Q: What does RPBE//rev-vdW-DF2 give for the reaction Co(iPr-amd)2* → Co(CH3CH(CH2)NC(CH3)NCH(CH3)CH3)(iPr-amd)* + H* on Co/Si-terminated CoSi(100) precovered with 20.5 Co per nm² (1.56 nm² cell, iPr-amd: N,N'-diisopropylacetamidinate) (remark: may include the slab's own magnetism; the clean surface was searched harder than the layer; may be bound too weakly, as this method favours another spin)?
A: The TS energy shift, covered minus clean surface, gas-referenced is -0.02 eV.

Q: What does r2SCAN+rVV10//rev-vdW-DF2 give for H2O* → OH* + H* on Ru(0001) with 3.1 Me-amd per nm² (1.59 nm² cell, Me-amd: N,N'-dimethylacetamidinate) (remark: the same calculation in rev-vdW-DF2 missed its lab check on clean surfaces' barriers; the clean surface's cell may differ in width)?
A: The TS energy shift, covered minus clean surface, gas-referenced is -0.21 eV.

Task: estimate the RPBE//rev-vdW-DF2 result for the reaction Rh(EtCp)(cod)* → Rh(cyclo[C(CHCH3)CHCHCHCH])(cod)* + H* on Rh(111) precovered with 5.7 NH per nm² (1.57 nm² cell, cod: 1,5-cyclooctadiene) (remark: it binds differently on the clean surface).
Answer: TS energy shift, covered minus clean surface, gas-referenced 1.63 eV

Task: estimate the RPBE//rev-vdW-DF2 result for the reaction Ni(CH2CHCH2)(Cp)* → Ni(cyclo[CCHCHCHCH])(CH2CHCH2)* + H* on Ni-terminated δ-Ni2Si(100) (axes b < a < c) precovered with 13.4 Si per nm² (cell cross-section 1.05 nm^2) (remark: the surface itself rearranges; DFT didn't follow the whole path; it binds differently on the clean surface).
Answer: TS energy shift, covered minus clean surface, gas-referenced 0.01 eV

Task: estimate the rev-vdW-DF2 result for the reaction Ni(dmap)2* → Ni(dmap)* + dmap* on Ni/Si-terminated NiSi(111) precovered with 3.9 CH3 per nm² (1.54 nm² cell, dmap: 1-dimethylamino-2-propoxide) (remark: this method missed its lab check on clean surfaces' barriers; the barrier may be far too high, as the path may not begin at the reactant's lowest pose; the saddle has no imaginary mode on a rigid slab; the layer rearranges into a higher form than its reference, and a lower one may exist; the clean surface was searched harder than the layer; DFT didn't follow the whole path).
Answer: TS energy shift, covered minus clean surface, gas-referenced 3.95 eV

Task: estimate the RPBE//rev-vdW-DF2 result for the reaction MoCp2Cl2* → Mo(cyclo[CCHCHCHCH])CpCl2* + H* on Mo(110) precovered with 3.4 C2H5 per nm² (1.75 nm² cell) (remark: further bonds break past the saddle).
Answer: TS energy shift, covered minus clean surface, gas-referenced 0.93 eV

Q: What does rev-vdW-DF2 give for SiHCl3(ads) → SiHCl2(ads) + Cl(ads) on tetragonal MoSi2(112) (Si termination, Cl precoverage 8.1 nm⁻²) (cell cross-section 1.24 nm^2) (remark: this method missed its lab check on clean surfaces' barriers; the layer has a lower arrangement that the search missed; the surface itself rearranges; the layer rearranges into a higher form than its reference, and a lower one may exist; may include a further rebuilding of the surface; it binds differently on the clean surface)?
A: The TS energy shift, covered minus clean surface, gas-referenced is 2.16 eV.

Q: What does r2SCAN+rVV10//rev-vdW-DF2 give for the reaction AlI3* → AlI2* + I* on Al/Sc-terminated Al3Sc(111) precovered with 7.7 Br per nm² (1.16 nm² cell) (remark: the same calculation in rev-vdW-DF2 missed its lab check on clean surfaces' barriers; it binds differently on the clean surface)?
A: The TS energy shift, covered minus clean surface, gas-referenced is 3.35 eV.